Calculated properties

- the transition state for diffusion of O into the Rh(111) surface, the most weakly bound atom of an adsorbed layer of 14.2 O atoms/nm² (8 per cell), with the others left on the surface, between its most stable site on the surface and that up to 2.15 Å deep: rev-vdW-DF2 (remark: the saddle leads to a state with a displaced host atom) O height above the topmost atoms of the clean surface -0.62 Å, minimum O–Rh interatomic distance 2.05 Å, r(O···O) to the closest other O in the layer 2.64 Å, net Bader charge of O -0.84 e
- amorphous InGaZnO4 quenched at 270 K/ps, O vacancy holding one H (charge 0; as H on metal; the missing O was bonded to 1 In, 1 Ga and 1 Zn; nearest metals Ga at 1.3 Å, Zn at 2.2 Å, In at 2.3 Å, In at 3.1 Å and Ga at 3.5 Å): DFT-r2SCAN (remark: not checked against measurements; a learned potential made the glass; it may ionize in a larger cell; this form is never the stable one in HSE06) standard deviation of the full EPR spectrum due to In, Ga and H hyperfine splittings 70.1 mT, standard deviation σ of the entire In, Ga and H hyperfine pattern in ESR after removing the nucleus with the largest contribution 32.7 mT, spin-density participation ratio normalised to a cell of about 170 atoms 0.045
- elementary step CH3CH(CH2)CH3* → CH3C(CH2)CH3* + H* on the Al-terminated (110) surface of Al3Ta at a preadsorbed Al coverage of 17.2 nm⁻², 1.4 nm² cell: optB88-vdW//rev-vdW-DF2 (remark: the same calculation in rev-vdW-DF2 missed its lab check on clean surfaces' barriers; the surface itself rearranges) activation energy from the adsorbed reactant 1.12 eV
- *CH3CH2OH → *CH3CHOH + *H on Ru(0001) predosed with fluorine to 11.8 atoms nm⁻², 1.02 nm² cell: rev-vdW-DF2 (remark: this method missed its lab check on clean surfaces' barriers; it binds differently on the clean surface) E_TS(covered) − E_TS(clean), both relative to the gas phase 0.43 eV
- *Si2H6 → *SiH3SiH2 + *H on Mo(110) predosed with fluorine to 7.1 atoms nm⁻², 1.12 nm² cell: optB88-vdW//rev-vdW-DF2 (remark: the same calculation in rev-vdW-DF2 missed its lab check on clean surfaces' barriers; the layer rearranges into a higher form than its reference, and a lower one may exist; an adsorbate has partly split; an adsorbed state may be short-lived; it may split as it lands) activation energy from the adsorbed reactant 0.18 eV
- bimolecular surface reaction of Zn(C2H5)2 and WO2Cl2 adsorbates to Zn(C2H5)2Cl and WO2Cl adsorbates on the (110) face of tungsten: r²SCAN+rVV10//rev-vdW-DF2 (remark: this method puts whole depositions too far uphill; a pose with a barely broken bond is lower; a bond is so stretched that an adsorbate may be little more than its pieces) energy of reaction with all species adsorbed separately 1.17 eV
- aluminum nitride, zirconium–vacancy complex (Zr_{Al}–V_{N}), charge -1, spin 1/2, about Cs symmetry, nucleus: Al with 3 N at 1.92 to 1.95 Å, 2.85 Å from the atom with the most spin, mean of 2 alike: r²SCAN on HSE06 geometries aluminum-27 nuclear quadrupole coupling eQV_zz/h -4.78 MHz, ∫(ρ↑ − ρ↓) dV over the atom's Voronoi cell 0.145 electrons
- sphalerite-type Al0.75Sc0.25N with Zn and Zr occupying 4.17% and 4.17% of the cation sublattice, respectively, stress-free, one quasi-random Al32Sc12Zr2Zn2N48 cell: DFT-r2SCAN (remark: not checked against measurements) relative energy (wurtzite phase = 0) 107.1 meV per formula unit
- Si0.5Ge0.5(100)-(2×1), with one Cl on each dimer atom, surface Si atom (bonded to 3 Ge, and to O of the adsorbate; 3.2 Å below the adsorbate-free surface's top heavy atom) beside reacted O2 (split into 2 × O (on Si)), coverage 0.82 per nm²: r²SCAN+rVV10 (remark: one random arrangement of the alloy; other products may be lower) shortest Si–Ge bond 2.35 Å, largest bond length d(Si–Ge) 2.41 Å, Si–O bond length to the adsorbate 1.65 Å
- amorphous gallium-zinc oxide (1:1 Ga:Zn), Zn atom (with a share of the trapped electrons; neighbours O at 2.05, 2.14 and 2.26 Å; nearest metal Zn at 2.42 Å; 4.21 Å from the defect) at an O vacancy holding one H (charge -1; as H on metal; the missing O was bonded to 1 Ga and 2 Zn; nearest metals Ga at 1.7 Å, Zn at 2.0 Å, Zn at 2.3 Å, Zn at 2.8 Å and Ga at 3.6 Å): DFT-r2SCAN (remark: a learned potential made the glass; it may ionize in a larger cell; metals trap two of the electrons) change in atomic-sphere s occupancy Δn_s (same atom, with the defect minus without) 0.14
- the gas-phase abstraction IrCl3 + SiCl3 → IrCl2 + SiCl4: CCSD(T)//ωB97X-D3(BJ) (remark: the same calculation in ωB97M-V missed its lab check on transition metals' reaction enthalpies; strong spin-orbit coupling is left out) heat of reaction ΔH at 298 K -214.4 kJ/mol
- a-InGaZnO (In:Ga:Zn = 1:2:1), O atom (bonded to 1 In, 1 Ga and 1 Zn; 3.85 Å from the defect) at interstitial H (charge +1; as a hydroxyl; nearest metals Ga at 2.5 Å, Zn at 2.5 Å, Zn at 2.6 Å, In at 2.8 Å and Ga at 3.0 Å): DFT-r2SCAN (remark: not checked against measurements; a learned potential made the glass; without the cell's charged background, about 0.2 eV higher per unit of positive charge; with the core hole its sign may differ) O 1s binding energy shift without final-state effects, relative to the O average in the defect-free film -0.26 eV, initial-state oxygen 1s core-electron binding energy minus that of the same atom without the defect -0.15 eV
- diffusion of the interstitial O along the coincidence interface of Al3Sc(111) with N-terminated WC-type TaN(0001), matched at 1:4 surface cells, rotated by 0°, TaN strained by -1.6% and -1.6%: DFT-PBEsol (remark: the same calculation in r2SCAN missed its lab check; an idealized interface) segregation energy relative to the same defect in bulk Al3Sc (negative = favourable) -1.04 eV
- carbon [Fd-3m], aluminum–oxygen complex (Al_{C}–O_{C}), charge 0, spin 1/2, about Cs symmetry, nucleus: C with 4 C at 1.53 to 1.55 Å, 2.34 Å from the atom with the most spin: DFT-HSE06 carbon-13 contact hyperfine coupling 29.3 MHz, b(¹³C) (where A∥ = a + 2b) 3.53 MHz, ∫(ρ↑ − ρ↓) dV over the atom's Voronoi cell 0.029 electrons, spin-up minus spin-down s occupation in the atom's PAW sphere 0.004 electrons, local p-channel spin population (PAW-sphere projection) 0.016 electrons
- bare hexagonal La2O3(0001), ordered monolayer of the carboxylic acid C13H26O2 (R-COOH → RCOO* + H*, R = dodecyl, H* on a surface anion), 3.74 molecules per nm², 2 per cell: optB88-vdW on rev-vdW-DF2 geometries (remark: this kind of calculation missed its lab check; such changes were mostly too negative; includes a rearrangement of the surface) work function shift relative to the uncoated surface, from the vacuum potential step in the absence of band bending -0.97 eV
- nickel monoaluminide [Pm-3m], random substitution of nickel by chlorine, 6.1 per 100 lattice sites, or 12% of the Ni sites, atoms at rest, averaged over directions: r²SCAN + Kubo-Greenwood on PBEsol geometries (remark: many defects may have changed form on relaxing) residual resistivity ρ_0 101 μΩ cm, residual resistivity per unit defect concentration 16 μΩ cm per % of sites
- interstitial H near the interface of SiO2 on relaxed Si0.75Ge0.25(001), 5.8 Å into the amorphous SiO2 from interface 2, bonded to 1 O at charge +1, bonded to 1 Si at charge -1: DFT-HSE06 (remark: one site in one model; its depth differs with its charge; this method missed its lab check; includes rebonding) ΔQ = (Σ m_i ΔR_i²)^½ between charge states +1 and -1 8.2 amu^½ Å
- monoclinic ZrO2 [P21/c], interstitial F, charge -1, C1 symmetry: RPBE at r²SCAN's lattice smallest bond length r(F–Zr) at the defect centre (72-site cell, one-point Brillouin-zone sampling) 2.185 Å
- clean Ni(111), ordered monolayer of the carboxylic acid C13H26O2 (R-COOH → RCOO* + ½ H2, R = dodecyl), 3.85 molecules per nm², 1 per cell: rev-vdW-DF2 number of gauche defects in the tails 0 per cell, ⟨N_bonds⟩ (molecule–surface) 2 per molecule, mean bonding distance between oxygen in the molecule and nickel in the surface 1.94 Å
- α-AlF3(01-12) at its fivefold site, reaction Al* + 3 F* + Hdmae(g) → Al vacancy + AlF2(dmae)(g) + HF(g) (dmae = 2-dimethylaminoethoxide) at a top Al atom (originally bonded to 5 F), 1.92 nm² cell: HSE06-D3(BJ)//r²SCAN+rVV10 (remark: r2SCAN+rVV10 missed its lab check on which materials etch) net reaction energy per atom removed 4.35 eV
- Ge(100)-(2×1):Cl with Cl–Ge–Ge–Cl dimers, C atom (in C8H24HfN4; bonded to 3 H and N; C-N 1.45 Å; one of 6 alike) of reacted Hf(NMe2)4 (turned into C8H24ClHfN4 (with Cl from the slab, on Ge)), coverage 0.78 per nm²: HSE06 ΔSCF on r²SCAN+rVV10 geometries (remark: its lab check passed, but had no case like this; other products may be lower) C 1s core-level binding energy (CLBE, from the surface's pre-adsorption vacuum level, aligned to one measured peak) 290.74 eV
- HZO [Pc], aluminum–hydrogen complex (Al_{Zr}–H_{i}), polar orthorhombic phase, Hf and Zr in alternate (001) planes, charge +1, spin 1/2, about C1 symmetry, nucleus: O with 1 H at 0.98 Å, 1 Al at 1.93 Å, 1 Hf at 2.37 Å and 1 Zr at 2.61 Å, 2.76 Å from the atom with the most spin: DFT-HSE06 (remark: a lower, rearranged state exists) local p-channel spin population (PAW-sphere projection) 0.016 electrons
- diffusion of the pair of substitutional Cu and a vacancy on Ti sites along the Σ5 (210)[001] symmetric tilt grain boundary in rock-salt TiN: DFT-r2SCAN (remark: not checked against measurements) ΔE_m ([001]) 2.83 eV
- SnSSe (S/Sn/Se, bottom to top) atop monolayer PtSe2, AbC AcB stacking, sites lettered from the bottom, anions in capitals, strained to a common lattice: HSE06 on r²SCAN+rVV10 geometries (remark: not checked against measurements) calculated VBM–CBM gap 0.9 eV
- one adsorbed Cu atom on a (111)-oriented Pt substrate compressed by 3% along both in-plane directions: r²SCAN+rVV10 (remark: not checked against measurements; the program warned about an electronic state) E_a for hopping along the fast-diffusion direction 0.159 eV
- NiSi2 [Fm-3m], Pt migration by the vacancy mechanism, on Si's site, paired with a vacancy of Si: PBEsol on r²SCAN geometries (remark: not checked against measurements; a lower, disordered structure isn't counted; an upper bound; activation energies built on it missed their lab check) barrier to long-range 3D migration 1.81 eV, energy of the highest solute–vacancy exchange transition state above the lowest-energy solute–vacancy pair 0.96 eV
- bare InP(110) slab, recoil ejection of P from the surface, kick 25° from the outward normal at a random open azimuth to the P atom, which has 3 P-In bonds to the surface and lies 0.01 Å below the highest atom, 1.47 nm² cell at 0 K, one trajectory after a recoil of 7.278 eV: r²SCAN molecular dynamics magnetization integrated over the atomic spheres of the P at 109.46 fs 1.16 Bohr magnetons
- baddeleyite-type hafnium oxide, yttrium–zirconium complex (Y_{Hf}–Zr_{Hf}), charge +1, spin 1, about C1 symmetry, nucleus: Hf with 7 O at 2.06 to 2.18 Å, 2.17 Å from the atom with the most spin: DFT-HSE06 ∫(ρ↑ − ρ↓) dV over the atom's Voronoi cell -0.014 electrons, spin-up minus spin-down s occupation in the atom's PAW sphere -0.001 electrons, local p-channel spin population (PAW-sphere projection) -0.001 electrons, N_d↑ − N_d↓ in the atom's PAW sphere -0.014 electrons
- α-cristobalite SiO2(101) surface with 4.9 single silanol groups per nm², band of the antisymmetric deformation of CH3 bonded to Al (6 modes per cell) at the reacting site after the step O-SiMe3* + [AlMe2(OiPr)]2 → O-Al2Me3(OiPr)2* + SiMe4 (earlier: SiMe3(NMe2) binds at O-H and loses NMe2 as HNMe2), 1.6 nm² cell: DFT-PBEsol (remark: not checked against measurements; the product may have lower forms) integrated IR absorption intensity per cell, polarised along the surface normal 3.4 km/mol
- one Sb adatom at the A step of Hf(0001), the step with a square microfacet: transition-state theory on r²SCAN+rVV10 with PBEsol's prefactor (remark: this method missed its lab check on barriers; the program warned about an electronic state; the slab's magnetism may be an artefact; the prefactor is assumed, and may be tenfold off) push-out rate per path for descending the step at 25 °C 130000 s⁻¹, push-out rate per path for descending the step at 100 °C 3.4e+06 s⁻¹, push-out rate per path for descending the step at 250 °C 1.4e+08 s⁻¹, push-out rate per path for descending the step at 400 °C 1e+09 s⁻¹
- wurtzite Al0.67Sc0.33N co-doped with Mg (2.08% of cation sites) and Si (2.08% of cation sites), stress-free, one quasi-random Al30Sc16SiMgN48 cell, single domain: DFT (LDA) (remark: not checked against measurements) piezoelectric stress coefficient e33 2.84 C m⁻², piezoelectric stress coefficient e31 -0.80 C m⁻², piezoelectric stress coefficient e15 -0.26 C m⁻², effective piezoelectric stress coefficient e31,f of a clamped film -2.94 C m⁻²
- elementary step SiH3N(CH3)2* → SiH2N(CH3)2* + H* on NiSi(111) (Ni/Si termination, PF3 precoverage 2.6 nm⁻²), 1.16 nm² cell: harmonic transition-state theory on r²SCAN+rVV10//rev-vdW-DF2 (remark: the same calculation in rev-vdW-DF2 missed its lab check on clean surfaces' barriers; the layer rearranges into a higher form than its reference, and a lower one may exist; an adsorbed state may be short-lived; the saddle has no imaginary mode on a rigid slab; may be too fast, as any rise to the separated fragments isn't counted) log10(k_f/s⁻¹) at 200 °C 8.5, log10(k_f/s⁻¹) at 300 °C 9.2, log10(k_f/s⁻¹) at 400 °C 9.8